Crystal; System; Theory; Remark; Quadrupole coupling C_Q of ⁷¹Ga [MHz]
non-crystalline In–Ga–Zn oxide with [In]:[Ga]:[Zn] = 1:4:1; "Ga atom (bonded to 4 O; 2.64 Å from the defect) at interstitial H (charge -1; as H on metal; nearest metals Ga at 1.7 Å, Ga at 1.8 Å, Ga at 2.6 Å, Zn at 2.7 Å and In at 3.1 Å)"; HSE06 on r²SCAN geometries; "such values missed their lab check; a learned potential made the glass; usually not the lowest form at this charge"; 12.1
gallium zinc oxide (amorphous, 2 Ga per 1 Zn); "Ga atom (bonded to 4 O; 2.55 Å from the defect) at interstitial H (charge -1; as H on metal; nearest metals Ga at 1.6 Å, Ga at 2.5 Å, Ga at 2.9 Å, Ga at 3.0 Å and Ga at 3.2 Å)"; HSE06 on r²SCAN geometries; "such values missed their lab check; a learned potential made the glass; usually not the lowest form at this charge"; -18.3